[transition-state theory on optB88-vdW//r2SCAN+rVV10] a-SiO2 with a surface OH coverage of 4.1 per nm², reaction O-H* + HfCp2Cl2 → O-Hf(C5H5)Cl2* + CpH (HfCp2Cl2 = dichlorobis(cyclopentadienyl)hafnium) at a full inhibitor layer of acetic acid (bound by AcOH + OH* → C2H3O2* + H2O; 3.4 per nm²), less one molecule per cell,, at a gas pressure of 10 Pa, in a 1.45 nm² simulation cell (remark: not checked against measurements; one patch of a glass that a learned potential made; the slab has a lower form; with estimated vibrations): log10 of the rate constant of the reaction from the adsorbed state in s⁻¹ (250 °C) = -4.5